First-principles data

[HSE06@PBE] trigonal Ge2O5ZnZr [P3m1]: calculated smallest direct gap = 2.088 eV
[SevenNet-0 (machine-learned potential)] tetragonal Al2PbSe6Zr [I-42m] (remark: without LO-TO splitting): highest zone-center phonon frequency = 310 cm⁻¹